Task: estimate the r²SCAN molecular dynamics result for the recoil ejection of SiBr3 from the surface of Br-modified Si(100) (13.5 Br atoms/nm² added to the clean p(2×2) buckled-dimer surface) (kick along the outward normal to the group SiBr3 as a whole, which has 1 Si-Si bond to the surface and whose Si lies 2.04 Å below the highest atom, 1.18 nm² cell at 0 K, one trajectory after a recoil of 2.562 eV, the departing fragment being the kicked atoms with any ligands that hung on them, less any that have broken away).
Answer: greatest force pulling the departing fragment back 1.71 eV/Å and rise of the departing fragment at the greatest force 1.09 Å